Calculated properties

r2SCAN+rVV10//rev-vdW-DF2 predicts that the surface reaction N₂H₄(ads) → 2 NH₂(ads) on Mo(110) with 1.7 preadsorbed Cp ligands per nm² (1.75 nm² cell) (remark: the same calculation in rev-vdW-DF2 missed its lab check on clean surfaces' barriers; the clean surface's cell may differ in width) has an ETS(covered) − ETS(clean), both relative to the gas phase of 0.27 eV.
rev-vdW-DF2 predicts that H abstraction from NH₃* to give NH₂* and H* on Ru(0001) bearing 1.3 PhEt per nm² (1.59 nm² cell, PhEt: ethylbenzene) (remark: this method missed its lab check on clean surfaces' barriers; the clean surface's cell may differ in width) has an ETS(covered) − ETS(clean), both relative to the gas phase of 0.32 eV.
optB88-vdW//rev-vdW-DF2 gives the reaction Rh(acac)(cod)* → Rh(cod)* + acac* on Rh(111) precovered with 5.7 NH per nm² (1.57 nm² cell, acac: acetylacetonate, cod: 1,5-cyclooctadiene) (remark: the same calculation in rev-vdW-DF2 missed its lab check on clean surfaces' barriers; it binds differently on the clean surface; the clean surface's value is doubtful) an ETS(covered) − ETS(clean), both relative to the gas phase of 2.07 eV.